Computed values

1. Ca2ScGaS5 (Cmc2_1): DFT-r2SCAN zz component of the Sc electric-field-gradient tensor in its principal axis system 0.61 ×10²¹ V/m², asymmetry parameter of the electric field gradient at Sc 0.09, unsigned quadrupole coupling constant (QCC) of Sc 3.23 MHz, highest NQR transition frequency for Sc 0.692 MHz, zz component of the Ga electric-field-gradient tensor in its principal axis system -5.15 ×10²¹ V/m², asymmetry parameter of the electric field gradient at Ga 0.81
2. VNi3Pt6 (P2_1/m): DFT-r2SCAN plasma energy ħω_p 3.27 eV, RMS Fermi velocity 2.64 ×10⁵ m/s, ρ_0λ product 15.1 ×10⁻¹⁶ Ω m², lowest free-carrier plasma energy 3.06 eV, highest plasma frequency ω_p in any direction 3.57 eV, resistivity scaling figure of merit ρλ for the best axis 13.0 ×10⁻¹⁶ Ω m²
3. ScFeNi2C (P4/mmm): DFT-r2SCAN average Bader charge of Sc 1.56 e, average Bader charge of Fe 0.12 e, average Bader charge of Ni -0.21 e, average Bader charge of C -1.26 e
4. Ta4In (C2/m): DFT-r2SCAN ε_2 at 0.5 eV excluding the intraband (Drude) term 80, ε_2 at 0.75 eV excluding the intraband (Drude) term 67, ε_2 at 1 eV excluding the intraband (Drude) term 47, ε_2 at 1.25 eV excluding the intraband (Drude) term 38, ε_2 at 1.5 eV excluding the intraband (Drude) term 30, ε_2 at 2 eV excluding the intraband (Drude) term 24
5. Ag5Au6Al (Cmmm): DFT-r2SCAN interband ε_2 averaged over 800–2500 nm 24
6. Ca2Rh4PtB4 (Fmmm): DFT-r2SCAN ρλ figure of merit along the worst transport axis 80.6 ×10⁻¹⁶ Ω m²
7. Na2AcIO6 (P2_1/c): DFT-r2SCAN m_e* 0.61 mₑ
8. Ge3Sb4O12 (I-43d): r2SCAN shifted to the HSE06 gap long-wavelength refractive index 1.94, ion-clamped dielectric constant 3.76, n(589 nm) 1.99, reciprocal dispersive power 28, direct absorption edge (α = 1 μm⁻¹) 4.83 eV, computed absorption onset relative to the band gap 0.03 eV